## YFe5Ga7 (Imm2)
r2SCAN meta-GGA results
plasma frequency: 3.37 eV
rms Fermi velocity ⟨v_F²⟩^(1/2): 3.86 ×10⁵ m/s
bulk resistivity × electron mean free path: 20.2 ×10⁻¹⁶ Ω m²
ħω_p,min: 3.12 eV
highest plasma frequency ωp in any direction: 3.81 eV
ρλ along the most favorable axis: 16.4 ×10⁻¹⁶ Ω m²

## WRe3Be8 (P3m1)
r2SCAN meta-GGA results
plasma frequency: 5.06 eV
rms Fermi velocity ⟨v_F²⟩^(1/2): 6.36 ×10⁵ m/s
bulk resistivity × electron mean free path: 12.7 ×10⁻¹⁶ Ω m²
ħω_p,min: 4.59 eV
highest plasma frequency ωp in any direction: 5.88 eV
ρλ along the most favorable axis: 9.86 ×10⁻¹⁶ Ω m²